{"compound": "PbMgSeTe", "space_group": "P3m1", "method": "RPBE", "hole mass (harmonic mean over directions) [m_e]": 0.540}
{"compound": "BIn2P3", "space_group": "P3m1", "method": "SCAN", "calculated smallest direct gap [eV]": 0.181}
{"compound": "SZn", "space_group": "P63/mmc", "method": "LDA", "energy relative to the R3m structure [meV/atom]": 216.5}
{"compound": "O6Si2Sn", "space_group": "C2", "system": "under biaxial strain of -1.5% in the (001) plane", "method": "GGA-PBEsol", "volume [Å³/atom]": 13.8}
{"compound": "CsI", "space_group": "Fm-3m", "system": "+3% biaxial strain in the (001) plane, other dimensions held", "method": "r²SCAN", "hole mass (harmonic mean over directions) [m_e]": 1.480, "energy relative to the unstrained cell [meV/atom]": 7.227, "mean in-plane stress, positive in tension [GPa]": 0.626}
{"compound": "AuLa2Mn3Si4", "space_group": "P-4m2", "system": "under biaxial strain of +0.5% in the (001) plane", "method": "PET-OMat-S (machine-learned potential)", "energy relative to the unstrained cell [meV/atom]": 0.480, "mean in-plane stress, positive in tension [GPa]": 0.865}
{"compound": "MoSe3TeW", "space_group": "P1", "method": "GW (G0W0 from PBE)", "calculated smallest direct gap [eV]": 1.527}
{"compound": "K3Na3Au6As4", "space_group": "Cm", "method": "PET-OMat-S (machine-learned potential)", "bulk modulus [GPa]": 22}
{"compound": "hexagonal diamond Si", "space_group": "P63/mmc", "system": "under biaxial strain of -2.25% in the (0001) plane", "method": "SCC-DFTB (tight binding)", "lowest optical phonon at the zone centre (negative if imaginary) [cm⁻¹]": 123.8}
{"compound": "O6Pb2TiZr", "space_group": "I4mm", "system": "under biaxial strain of +2% in the (001) plane", "method": "PET-OMAD-S (machine-learned potential)", "volume [Å³/atom]": 13.6}
{"compound": "Co3RuSi8", "space_group": "Cmmm", "method": "GGA-PBE", "density of states within about 0.4 eV of the Fermi level [states/eV per atom]": 0.397}
{"compound": "CaO6SrTi2", "space_group": "P4/mmm", "method": "GGA-PBEsol", "lattice constant a [Å]": 3.867, "lattice constant c [Å]": 7.730, "density [g/cm³]": 4.590, "mean distance to the nearest neighbour [Å]": 2.086}